Calculated properties

bare Ta(110), surface Ta atom (bonded to 10 Ta, and to 2 C and O of the adsorbate; level with the adsorbate-free surface's top heavy atom) beside the adsorbed product of the step Mo(CO)6 → Mo(CO)5* + CO*, coverage 0.81 per nm² by r²SCAN on r²SCAN+rVV10 geometries (remark: the product may have lower forms) -> Q_Bader of Ta (ground state) 0.75 e, Bader charge on Ta in the core-hole state, including the charge of the hole 0.05 e